Calculated properties

DFT-HSE06 run on potassium chromite in C2/m, no. 12 finished: theoretical band-gap energy = 4.65 eV
BLYP run on boron bromide in P6_3/m, no. 176 (remark: doubtful: it relaxed to a cell whose proportions differ from the given one's by over 8%) finished: theoretical band-gap energy = 0.00 eV
DFT-r2SCAN run on wurtzite beryllium selenide finished: theoretical band-gap energy = 3.72 eV; vs expt.: BeSe (adamantine, F-43m): band gap 4.3 eV (300 K)
DFT-PBEsol run on hafnium germanate in C2/m, no. 12 finished: theoretical band-gap energy = 3.44 eV